Computed values

| formula | case | method | remark | q (E_VBM ≤ E_F ≤ E_CBM, In0.5Ga0.5As) [e] |
|---|---|---|---|---|
| interstitial H near the interface of Al2O3 on In0.5Ga0.5As(110) | 0.1 Å into the amorphous Al2O3 from interface 2, the lower (110) face of In0.5Ga0.5As against Al2O3, bonded to 1 As at charge +1, bonded to 1 As at charge -1 | r²SCAN | one site in one model; shallow levels aren't counted | 1 |